According to r2SCAN+rVV10//rev-vdW-DF2, the reaction SiHCl3* → SiHCl2* + Cl* on Si-terminated Mo3Si(110) precovered with 3.0 CO per nm² (1.35 nm² cell) (remark: not checked against measurements) has a reaction energy (each species adsorbed separately) of -0.88 eV.
At the r2SCAN+rVV10 level, the reaction Si(SiH3)4(g) + H* → Si(SiH3)3* + SiH4(g) (exchange with a surface group; the two bonds swap partners) at a surface Si atom on H-covered Si(001)-2×1 (2.36 nm² cell) shows a Si-Si distance at the transition state (a bond that the reaction forms) of 2.80 Å, a Si-H distance at the transition state (a bond that the reaction forms) of 1.72 Å, a Si-Si distance at the transition state (a bond that the reaction breaks) of 2.57 Å, a Si-H distance at the transition state (a bond that the reaction breaks) of 1.66 Å and a lower bound on the transition state's imaginary frequency of 323 cm-1.
At the RPBE on rescaled r2SCAN geometries level, nitrogen in an interstitial position in trinickel aluminide [Pm-3m] (lowest-energy site, N coordinated by 6 Ni, N from NH<sub>3</sub> with H<sub>2</sub> released) (remark: not checked against measurements; run without spin, though r2SCAN would give the crystal moments) shows a solution energy (without zero-point energy) of 0.99 eV and a solution energy (with zero-point energy from r2SCAN) of 0.60 eV.
According to hybrid DFT (HSE06), the F adatom on freestanding monolayer 2H-WSe<sub>2</sub> under 2% biaxial tensile strain (remark: not checked against measurements) has a binding energy of the free neutral atom to the sheet (positive if bound) of 1.21 eV.
According to hybrid DFT (HSE06), a regular C-C bond with added H and OH near the interface of SiO2 on the polar faces of 4H-SiC (model 4) (1.1 Å deep in 4H-SiC, interface 1, Si-face (0001) 4H-SiC/SiO<sub>2</sub>) (remark: one site in one model; shallow levels aren't counted; a lower structure may be missing; the passivant doesn't stay bonded at the defect; the defect moves or rebonds away from this site; a nearby site is lower; a lower state of another sort isn't counted; its depth differs with its charge) has a stable charge with the Fermi level at the VBM of 4H-SiC of 2 e and a stable charge with the Fermi level at the CBM of 4H-SiC of -2 e.
At the ωB97M-V//ωB97X-D3(BJ) level, the gas-phase dissociation CuCl(NCMe)⁻ (rearranged) → Cu(NCMe) + Cl⁻ (NCMe: acetonitrile) (remark: not checked against measurements; the ion may have a lower form) shows a dissociation energy at 0 K of 2.01 eV.
At the ωB97M-V//ωB97X-D3(BJ) level, the post-reaction complex for the gas-phase ligand metathesis Hf(CH<sub>3</sub>)Cl<sub>3</sub> + Al(CH<sub>3</sub>)<sub>3</sub> → Hf(CH<sub>3</sub>)<sub>2</sub>Cl<sub>2</sub> + Al(CH<sub>3</sub>)<sub>2</sub>Cl (singlet spin state) (remark: not checked against measurements) shows an enthalpy at 298 K relative to the separated reactants of -69.1 kJ/mol.
At the HSE06 on r2SCAN+rVV10 geometries level, a bilayer of GaSe-type Ga2SeTe (Se-Ga-Ga-Te from the bottom) on SnSe2 in AbC AbbA stacking (stacking listed bottom to top, anions in uppercase, layers strained to a common in-plane lattice constant) (remark: not checked against measurements) shows a valence band maximum relative to the vacuum above (at Γ) of -5.369 eV, a share of the valence band maximum on layer 1 from the bottom of 0.00 %, a share of the valence band maximum on layer 2 from the bottom of 100 %, a conduction band minimum relative to the vacuum above (at M) of -4.757 eV, a share of the conduction band minimum on layer 1 from the bottom of 96 % and a share of the conduction band minimum on layer 2 from the bottom of 4 %.
According to LAK with a full core hole on r2SCAN geometries, an O atom (neighbours Ga at 1.82 Å (which has 4 O), Zn at 1.99 Å (4 O), In at 2.09 Å (5 O); 2.85 Å from the defect) at an O vacancy (charge +2; the missing O was bonded to 2 In and 1 Ga; nearest metals In at 2.2 Å, Ga at 2.9 Å, Zn at 3.2 Å, In at 3.4 Å and Ga at 3.8 Å) in a-InGaZnO (In:Ga:Zn = 2:1:1) (1 eV line broadening, absolute energy scale set by the measured peak of ZnO) (remark: not checked against measurements; a learned potential made the glass) has a peak cross-section of the O K-edge absorption (1st of 3 peaks) of 1.04 Mb, a peak cross-section of the O K-edge absorption (2nd of 3 peaks) of 0.87 Mb and a peak cross-section of the O K-edge absorption (3rd of 3 peaks) of 0.43 Mb.
At the HISS level, O interstitial in an amorphous In-Zn mixed oxide (In:Zn = 1:3 by moles of metal) (at a site where it rests at charge 0 as a peroxide ion, with O bonded to Zn at 2.01 Å, Zn at 2.09 Å, In at 2.21 Å, and O bonded to Zn at 1.97 Å, In at 2.15 Å, Fermi level at the conduction band minimum, against ½O2) (remark: a learned potential made the glass; not checked against measurements, and a related check on crystals missed; one site in one model) shows a formation energy (charge 0) of 0.55 eV and a formation energy (charge -2) of -1.03 eV.
According to DFT (r2SCAN), the 180° domain wall on (010) in polar orthorhombic (Pca21) Hf<sub>0.5</sub>Zr<sub>0.5</sub>O<sub>2</sub> (with the tetragonal pattern kept and the polar layers shifted by half a cell, cations ordered in planes that alternate along a) (remark: not checked against measurements) has a wall energy of 317.8 mJ/m², a barrier for the whole wall to move one step (with oxygen staying in its cation tetrahedron) of 69.7 mJ/m² and a change in polarization across the wall (with oxygen staying in its cation tetrahedron) of 103.9 μC/cm².
At the DLPNO-CCSD(T)/CBS//B3LYP-D4 plus ωB97M-V/SMD solvation level, the aqueous-phase reaction between HCl and In(NH<sub>2</sub>)<sub>2</sub>(NH<sub>3</sub>)(NHIn(NH<sub>2</sub>)<sub>2</sub>(NH<sub>3</sub>)) producing InCl(NH<sub>2</sub>)<sub>2</sub>(NH<sub>3</sub>) and In(NH<sub>2</sub>)<sub>3</sub>(NH<sub>3</sub>) (in pure water, 1 M undissociated molecules, continuum solvation only) (remark: checked against only a few measurements) shows a Gibbs energy of reaction at 25 °C of -119.4 kJ/mol.
According to PBE0-D4//rev-vdW-DF2, solid V(C12H18N)2 (C12H18N has SMILES c1c[cH-]c(CCN2CCCCC2)c1) (molecular crystal, sp. gr. P21/c, Z(primitive) = 2) (remark: the same calculation in rev-vdW-DF2 missed its lab check on differences between like compounds) has a static sublimation energy (no vibrations) of 132.7 kJ/mol, a sublimation enthalpy at 298 K (estimated as the static energy minus 2RT) of 127.8 kJ/mol and a D4 dispersion part of the static sublimation energy of 145.0 kJ/mol.
According to RPBE + harmonic transition-state theory on rescaled r2SCAN geometries and vibrations, nitrogen interstitial migration in silver [Fm-3m] (at 1 bar N<sub>2</sub>, assuming a dilute solution and no compound formation) (remark: the same calculation in r2SCAN missed its lab check on diffusivities) has a log10 of the permeability in atoms/(m s) (100 °C) of -36.1, a log10 of the permeability in atoms/(m s) (400 °C) of -11.8 and a log10 of the permeability in atoms/(m s) (800 °C) of -0.5.
According to RPBE//rev-vdW-DF2, CFO/Ir(100) (remark: the same calculation in rev-vdW-DF2 missed its lab check) has a formation energy (against H2O(g), CH4(g), HF(g) and H2(g)) of 1.97 eV.
According to HSE06 ΔSCF on r2SCAN+rVV10 geometries, an N atom (bonded to 2 C and Hf, and to Hf of the surface; one of 2 alike) of intact adsorbed Hf(NMe2)4 on bare monoclinic-phase HfO<sub>2</sub> (001) substrate (areal coverage of 0.95 per square nanometer) (remark: not checked against measurements; the surface is metastable, as it has a lower form; partly dissociated, with a bond stretched by over 18%; includes a rearrangement of the slab) has a core-level N 1s binding-energy shift (relative to N bonded to 2 C and Hf in gaseous Hf(NMe2)4) of 0.24 eV.